At the r²SCAN level, Eu2ZnGe2OS6 (P-421m) shows a spin moment at the Eu site of 6.78 μB.
According to PBE, europium(II) oxide (Fm3̄m, cubic) has a spin moment at the Eu site of 6.58 μB. In experiments on it, the ordered moment is 6.9 μB (rock salt, for Eu).
According to HSEsol, Li₂EuGeS₄ (I4̄2m, tetragonal) has a spin moment at the Eu site of 6.91 μB.
At the r²SCAN level, EuCdGeSe₄ (Ama2, orthorhombic) shows a spin moment at the Eu site of 6.87 μB.
According to r2SCAN0, EuOs₄Sb₁₂ (Im3̄, cubic) has a spin moment at the Eu site of 6.99 μB and a spin moment at the Os site of 0.00 μB.
At the r2SCAN0 level, europium(III) tungstate (C2/c, monoclinic) shows a spin moment at the Eu site of 5.92 μB.
According to B3LYP, EuIn₂As₂ (P6₃/mmc, hexagonal) has a spin moment at the Eu site of 6.93 μB.
At the PBE level, K₂EuSiSe₅ (P2₁/c, monoclinic) shows a spin moment at the Eu site of 6.75 μB.
According to r2SCAN+D3, filled skutterudite EuRu₄Sb₁₂ has a spin moment at the Eu site of 6.86 μB.
According to AM05, EuTiO3 (Pm-3m) has a spin moment at the Eu site of 6.59 μB.
At the HSE06+D3 level, europium trifluoride (Pnma, orthorhombic) shows a spin moment at the Eu site of 5.88 μB.
At the r²SCAN level, rock salt europium(II) telluride (Fm3̄m, cubic) shows a spin moment at the Eu site of 6.89 μB. Measurements on it find an ordered moment of 6.94 μB (NaCl type, for Eu, extrapolated to 0 K).